First-principles data

* tetragonal CuIr (P4/mmm, #123), (3,3) superlattice: DFT-PBE cell volume per atom 13.3 Å3/atom
* monoclinic HfZrTi₂O₈ (P2₁, #4), (2,2) superlattice: DFT-PBEsol (remark: doubtful) me* 3.44 m₀